Computed values

We ran r2SCAN on the BaSr$_{3}$Sb$_{2}$O (100) surface [I4mm] (9.9 Å film) and found that its theoretical bandgap is 0.55 eV.
We ran BEEF-vdW on BaMoF$_{6}$ [R$\bar{3}$m] and found that its largest atomic spin magnetic moment is 1.715 μB.
When the anti-PbCl2-type Rb$_{2}$Te (010) surface (11.0 Å film) is calculated with PBEsol, the surface energy per unit area is 0.22 J/m2.
We ran r2SCAN on an I$_{\mathrm{Te}}$ center (site 1 of 3) in Sr$_{6}$SeTe$_{5}$ [C2/m] (1 in 15) (remark: doubtful) and found that its substitution energy E$_{sub}$ is 0.77 eV.
We ran PBEsol on Fe$_{4}$RuCo$_{4}$Ni [Pm] and found that its average volume per atom is 11.2 Å^3/atom.
We ran PBEsol on a neutral V$_{\mathrm{Cd}}$ center (next to 2 Se and 2 Te) in ordered Mg$_{0.5}$Cd$_{0.5}$Se$_{0.25}$Te$_{0.75}$ [Pmm2] (32-atom cell, from the pure elements) and found that its defect formation energy is 2.98 eV.
We ran HSE06 on the CaAg$_{2}$S$_{2}$ (11$\bar{2}$0) surface [P$\bar{3}$m1] (8.3 Å film) and found that its electron affinity χ is 3.27 eV.
When monoclinic Cu$_{2}$SiS$_{3}$ is calculated with r2SCAN, the average volume per atom is 17.4 Å^3/atom.
We ran optPBE-vdW on a neutral Ir-on-Ag antisite (site 2 of 3) in Sc6IrAg5 [C2/m] (36-atom cell, from the pure elements) (remark: doubtful: it includes the strain energy of another functional's geometry) and found that its defect formation energy is -1.76 eV.
When the (100) surface of Zn2SnSiAs4 [I-42m] (14.2 Å film) is calculated with r2SCAN+D3(BJ), the ionization potential (IP) is 5.25 eV.
We ran HSE06 on the VMo$_{2}$CrN$_{4}$ (11$\bar{2}$0) surface [P$\bar{6}$m2] (6.9 Å film) and found that its E$_{vac}$ − E$_{F}$ is 4.16 eV.
When a 2D sheet of MnFeS$_{2}$ [P$\bar{4}$m2] (4 layers) is calculated with HSEsol, the magnetization M is 1.75 μB per atom.
We ran r2SCAN on the Hf$_{3}$SiN (110) surface [Cmcm] (6.4 Å film) and found that its surface energy per unit area is 2.36 J/m2.
We ran vdW-DF-cx on the Mg$_{2}$Pd$_{3}$Zn$_{4}$ (100) surface [C2/m] (8.3 Å film) and found that its density of states N(E) averaged over approximately E$_{F}$ ± 0.2 eV is 0.326 states/eV per atom.
When a C$_{\mathrm{B}}$ center (5-fold site) in CsB$_{3}$H$_{8}$ [Cmcm] (1 in 18) is calculated with HSEsol (remark: doubtful), the theoretical width of the largest electronic gap close to E$_{F}$ is 2.614 eV.
When a film with its surfaces parallel to the (101) planes of TaAu (about 8 Å thick ({221} on the underlying cubic axes), with Cu for the outermost Au) is calculated with WC, the E$_{vac}$ − E$_{F}$ is 4.18 eV.
We ran r2SCAN on LaPtGaN [P4/nmm] and found that its unit cell dimension a is 3.973 Å and its c-axis lattice parameter is 8.944 Å.
We ran MACE-MPA-0 (machine-learned potential) on a neutral Ag$_{\mathrm{i}}$ center in Rb$_{2}$PdAgF$_{6}$ [I4/mmm] (30-atom cell, from the pure elements) and found that its defect formation energy is 1.91 eV.
When the LaCuGa (10$\bar{1}$0) surface [P$\bar{6}$2m] (12.2 Å film) is calculated with BEEF-vdW, the E$_{vac}$ − E$_{F}$ is 3.00 eV.
When a film with its surfaces parallel to the (0001) planes of Ru$_{2}$Co$_{5}$ (about 14 Å thick ({111} on the underlying cubic axes), with Fe for the outermost Ru) is calculated with PBEsol, the magnetization M is 1.93 μB per atom.
We ran PBEsol on the ScCoPdAl (110) surface [F$\bar{4}$3m] (6.5 Å film) and found that its E$_{vac}$ − E$_{F}$ is 4.12 eV.
We ran MACE-MPA-0 (machine-learned potential) on a neutral Ag$_{\mathrm{i}}$ center in Y$_{4}$Ag [I4/mmm] (25-atom cell, Ag-rich) and found that its defect formation energy is 0.35 eV.
We ran r2SCAN on a neutral V$_{\mathrm{Ti}}$ center (site 4 of 5) in Ti$_{12}$NiAl$_{3}$ [P4/mmm] (32-atom cell, from the pure elements) and found that its defect formation energy is 1.70 eV.
When a neutral Pb$_{\mathrm{i}}$ center in Sc$_{2}$PbZrO$_{6}$ [R3] (30-atom cell, from the pure elements) is calculated with LDA (remark: doubtful: it includes the strain energy of another functional's geometry), the defect formation energy is 4.74 eV.
When BaScAuTe$_{3}$ [P2$_{1}$/m] is calculated with HSE06, the unit cell dimension a is 8.817 Å, the cell length b is 4.380 Å, the c-axis lattice parameter is 10.05 Å, the density is 6.776 g/cm3, the mean distance to the closest neighbouring atom is 2.956 Å and the β angle of the conventional unit cell is 105.9 degrees.
We ran TM on Ti4W [P21/m] (remark: doubtful: it includes the strain energy of another functional's geometry) and found that its formation energy is 0.06 eV per atom.
We ran rMS-RPBEl on the Mg$_{8}$ScPt$_{6}$ (11$\bar{2}$0) surface [R$\bar{3}$] (7.7 Å film) and found that its density of states N(E) averaged over approximately E$_{F}$ ± 0.2 eV is 0.425 states/eV per atom.
When the W$_{2}$RuNi (100) surface [I4/mmm] (5.7 Å film) is calculated with r2SCAN, the E$_{vac}$ − E$_{F}$ is 4.47 eV.
We ran TASK on a vanadium atom occupying a Nb lattice site in 2H-NbS$_{2}$ (1 in 8) (remark: doubtful) and found that its M$_{tot}$ per cell is 3.831 μB.
When a neutral S vacancy (next to 3 Mn) in TaMn2S6 [C2/m] (27-atom cell) is calculated with r2SCAN+rVV10, the density of states N(E) averaged over approximately E$_{F}$ ± 0.4 eV is 0.339 states/eV per atom, the spin polarization near E$_{F}$ is -18.07 %, the M$_{tot}$ per cell is 19.52 μB and the largest atomic spin magnetic moment is 3.555 μB.
When Cs$_{2}$SrSn$_{2}$S$_{4}$ [C2/m] is calculated with r2SCAN, the average volume per atom is 32.6 Å^3/atom.
We ran PBEsol on Ti$_{6}$GaC [R$\bar{3}$] and found that its formation energy is -0.37 eV per atom.